First-principles data

gamma-In2Se3 (P61)
functional: HSE06+D3
ΔEf: -0.62 eV/atom
experiment: In2Se3 (phase not stated): formation enthalpy -0.7164 eV/atom (298 K)

CaMnGeO4 (Pnma)
functional: r²SCAN+U
ΔEf: -2.40 eV/atom